Computed values

low-density non-crystalline InGaZnO$_4$ (mass density 5.24 g/cm³), O atom (bonded to 2 Ga and 1 Zn; 3.66 Å from the defect) at an O vacancy holding two H (charge 0; as two H on metals; the missing O was bonded to 2 In and 1 Ga; nearest metals Ga at 1.8 Å, In at 2.3 Å, In at 2.4 Å, Ga at 3.2 Å and Ga at 3.4 Å) / r²SCAN (remark: not checked against measurements; a learned potential made the glass; with the core hole its sign may differ) / initial-state O 1s core-level binding energy shift relative to the O average in the defect-free film: -0.46 eV / initial-state contribution to the O 1s binding energy shift, referenced to the same atom with no defect present: 0.09 eV
amorphous indium gallium oxide with an atomic In:Ga ratio of 1:5, O atom (neighbours Ga at 1.89 Å (which has 4 O), Ga at 1.92 Å (4 O), In at 2.25 Å (5 O), In at 2.53 Å (5 O); 2.51 Å from the defect) at an O vacancy (charge +2; the missing O was bonded to 1 In and 3 Ga; nearest metals In at 2.0 Å, Ga at 2.2 Å, Ga at 2.4 Å, Ga at 2.8 Å and Ga at 3.3 Å) / r²SCAN (remark: not checked against measurements; a learned potential made the glass; includes a lasting rearrangement of the glass; without the cell's charged background, about 0.2 eV higher per unit of positive charge; with the core hole its sign may differ) / initial-state O 1s core-level binding energy shift relative to the O average in the defect-free film: 0.99 eV / initial-state contribution to the O 1s binding energy shift, referenced to the same atom with no defect present: 0.58 eV
amorphous indium zinc oxide with an atomic In:Zn ratio of 1:1, O atom (bonded to 3 In and 1 Zn; 2.62 Å from the defect) at interstitial H (charge -1; as H on metal; nearest metals In at 1.8 Å, Zn at 1.9 Å, In at 2.5 Å, In at 2.8 Å and Zn at 2.8 Å) / r²SCAN (remark: not checked against measurements; a learned potential made the glass; usually not the lowest form at this charge; without the cell's charged background, about 0.2 eV higher per unit of positive charge; with the core hole its sign may differ) / initial-state O 1s core-level binding energy shift relative to the O average in the defect-free film: 0.14 eV / initial-state contribution to the O 1s binding energy shift, referenced to the same atom with no defect present: -0.17 eV
amorphous form of In$_2$O$_3$, O atom (bonded to 4 In; 3.43 Å from the defect) at an O vacancy holding one H (charge +1; as H on metal; the missing O was bonded to 3 In; nearest metals In at 1.6 Å, In at 2.2 Å, In at 2.4 Å, In at 3.1 Å and In at 3.8 Å) / r²SCAN (remark: not checked against measurements; a learned potential made the glass; includes a lasting rearrangement of the glass; without the cell's charged background, about 0.2 eV higher per unit of positive charge; with the core hole its sign may differ) / initial-state O 1s core-level binding energy shift relative to the O average in the defect-free film: 0.19 eV / initial-state contribution to the O 1s binding energy shift, referenced to the same atom with no defect present: 0.07 eV
amorphous gallium zinc oxide with an atomic Ga:Zn ratio of 1:5, O atom (bonded to 4 Zn; 2.92 Å from the defect) at interstitial H (charge -1; as H on metal; nearest metals Zn at 1.7 Å, Zn at 2.0 Å, Zn at 2.2 Å, Zn at 3.0 Å and Ga at 3.2 Å) / r²SCAN (remark: not checked against measurements; a learned potential made the glass; usually not the lowest form at this charge; without the cell's charged background, about 0.2 eV higher per unit of positive charge; with the core hole its sign may differ) / initial-state O 1s core-level binding energy shift relative to the O average in the defect-free film: -0.25 eV / initial-state contribution to the O 1s binding energy shift, referenced to the same atom with no defect present: -0.20 eV
amorphous gallium zinc oxide with an atomic Ga:Zn ratio of 2:1, O atom (bonded to 2 Ga and 1 Zn; 2.89 Å from the defect) at an O vacancy (charge 0; the missing O was bonded to 2 Ga and 1 Zn; nearest metals Ga at 1.5 Å, Ga at 1.7 Å, Zn at 2.2 Å, Ga at 3.2 Å and Ga at 3.3 Å) / r²SCAN (remark: not checked against measurements; a learned potential made the glass; with the core hole its sign may differ) / initial-state O 1s core-level binding energy shift relative to the O average in the defect-free film: 0.51 eV / initial-state contribution to the O 1s binding energy shift, referenced to the same atom with no defect present: 0.31 eV
amorphous indium gallium zinc oxide with an atomic ratio of In:Ga:Zn = 1:3:6, O atom (bonded to 2 Ga and 1 Zn; 3.12 Å from the defect) at an O vacancy (charge +2; the missing O was bonded to 1 Ga and 2 Zn; nearest metals Zn at 1.9 Å, Ga at 2.4 Å, Zn at 2.5 Å, Ga at 2.8 Å and Zn at 3.6 Å) / r²SCAN (remark: not checked against measurements; a learned potential made the glass; without the cell's charged background, about 0.2 eV higher per unit of positive charge; with the core hole its sign may differ) / initial-state O 1s core-level binding energy shift relative to the O average in the defect-free film: 0.20 eV / initial-state contribution to the O 1s binding energy shift, referenced to the same atom with no defect present: 0.04 eV
amorphous indium gallium zinc oxide with an atomic ratio of In:Ga:Zn = 2:3:1, O atom (of a hydroxyl; neighbours In at 2.14 Å (which has 5 O), In at 2.31 Å (6 O), In at 2.38 Å (6 O); H at 0.977 Å; 0.98 Å from the defect) at an O vacancy holding two H (charge +2; as one H on metal and a hydroxyl; the missing O was bonded to 2 In, 1 Ga and 1 Zn; nearest metals Ga at 1.8 Å, In at 2.2 Å, Zn at 2.5 Å, In at 2.5 Å and In at 3.6 Å) / r²SCAN (remark: not checked against measurements; a learned potential made the glass; without the cell's charged background, about 0.2 eV higher per unit of positive charge; with the core hole its sign may differ) / initial-state O 1s core-level binding energy shift relative to the O average in the defect-free film: 1.02 eV / initial-state contribution to the O 1s binding energy shift, referenced to the same atom with no defect present: 1.76 eV